DFT results

Formula  Space group  Functional  Result
C12H20N2O6  P-1  r2SCAN+rVV10  EFG Vzz (N) -6.08 ×10²¹ V/m²; nitrogen electric field gradient (EFG) asymmetry parameter 0.31; unsigned quadrupole coupling constant (QCC) of N 3.01 MHz; highest-frequency N NQR line 2.49 MHz
Ge2ON2  Cc  r²SCAN  EFG Vzz (O) 11.4 ×10²¹ V/m²; oxygen electric field gradient (EFG) asymmetry parameter 0.64; unsigned quadrupole coupling constant (QCC) of O 7.06 MHz; highest-frequency O NQR line 1.98 MHz
BaCl4HgMn  P2_1/m, No. 11  r2SCAN+U+rVV10  EFG Vzz (Ba) -6.39 ×10²¹ V/m²; barium electric field gradient (EFG) asymmetry parameter 0.94; unsigned quadrupole coupling constant (QCC) of Ba 36.4 MHz; highest-frequency Ba NQR line 20.7 MHz; EFG Vzz (Mn) -5.51 ×10²¹ V/m²; manganese electric field gradient (EFG) asymmetry parameter 0.41
BeTe2Zn  R3m, No. 160  r2SCAN+rVV10  EFG Vzz (Zn) -0.055 ×10²¹ V/m²; zinc electric field gradient (EFG) asymmetry parameter 0.00; unsigned quadrupole coupling constant (QCC) of Zn 0.162 MHz; highest-frequency Zn NQR line 0.049 MHz; EFG Vzz (Be) -0.042 ×10²¹ V/m²; beryllium electric field gradient (EFG) asymmetry parameter 0.00
LaRuSi  P4/nmm, No. 129  r²SCAN  EFG Vzz (La) -4.88 ×10²¹ V/m²; lanthanum electric field gradient (EFG) asymmetry parameter 0.00; unsigned quadrupole coupling constant (QCC) of La 24.3 MHz; highest-frequency La NQR line 5.21 MHz; EFG Vzz (Ru) 4.47 ×10²¹ V/m²; ruthenium electric field gradient (EFG) asymmetry parameter 0.00
F5MoOTl2  I4mm, No. 107  r2SCAN+U+rVV10  EFG Vzz (Tl) -0.81 ×10²¹ V/m²; thallium electric field gradient (EFG) asymmetry parameter 0.19; EFG Vzz (Mo) -1.79 ×10²¹ V/m²; molybdenum electric field gradient (EFG) asymmetry parameter 0.00; unsigned quadrupole coupling constant (QCC) of Mo 0.951 MHz; highest-frequency Mo NQR line 0.285 MHz
GaMgPd5  P4/mmm, No. 123  r²SCAN  EFG Vzz (Mg) 0.00 ×10²¹ V/m²; EFG Vzz (Ga) -0.47 ×10²¹ V/m²; gallium electric field gradient (EFG) asymmetry parameter 0.00; unsigned quadrupole coupling constant (QCC) of Ga 1.93 MHz; highest-frequency Ga NQR line 0.963 MHz
C2H8N5O3P  P21/c  r2SCAN+rVV10  EFG Vzz (P) 3.86 ×10²¹ V/m²; phosphorus electric field gradient (EFG) asymmetry parameter 0.26
BaCa2Cu2Ge2  R-3m, No. 166  r²SCAN  EFG Vzz (Ba) -6.17 ×10²¹ V/m²; barium electric field gradient (EFG) asymmetry parameter 0.00; unsigned quadrupole coupling constant (QCC) of Ba 35.2 MHz; highest-frequency Ba NQR line 17.6 MHz; EFG Vzz (Ca) 2.19 ×10²¹ V/m²; calcium electric field gradient (EFG) asymmetry parameter 0.00
F6InKZr  P-31c, No. 163  r²SCAN  EFG Vzz (F) 2.48 ×10²¹ V/m²; fluorine electric field gradient (EFG) asymmetry parameter 0.39
As3BaCu4  P4/mmm, No. 123  r²SCAN  EFG Vzz (Ba) -1.76 ×10²¹ V/m²; barium electric field gradient (EFG) asymmetry parameter 0.00; unsigned quadrupole coupling constant (QCC) of Ba 10.0 MHz; highest-frequency Ba NQR line 5.01 MHz; EFG Vzz (Cu) -2.87 ×10²¹ V/m²; copper electric field gradient (EFG) asymmetry parameter 0.56
Gd3AlO  Pm-3m  r²SCAN  EFG Vzz (Gd) -10.7 ×10²¹ V/m²; gadolinium electric field gradient (EFG) asymmetry parameter 0.14; unsigned quadrupole coupling constant (QCC) of Gd 329 MHz; highest-frequency Gd NQR line 165 MHz; EFG Vzz (Al) 0.14 ×10²¹ V/m²; aluminum electric field gradient (EFG) asymmetry parameter 0.00